DFT results

Task: estimate the r2SCAN+D3 result for L21 SnVFe₂.
Answer: heat of formation 0.01 eV per atom

Q: What does vdW-DF-cx give for α-CsCl in Pm3̄m, no. 221?
A: The elastic stiffness coefficient c33 is 37.6 GPa, the elastic stiffness coefficient c44 is 10.5 GPa and the elastic stiffness coefficient c66 is 10.5 GPa.
Experiment gives it a C44 of 8.04 GPa (CsCl type, single crystal, 298 K, adiabatic).